CmCd3O4 (space group Pm-3m, no. 221) | WC (remark: doubtful: it includes the strain energy of another functional's geometry) | energy of mixing from CmO and CdO in the Fm-3m structure -64.27 meV/atom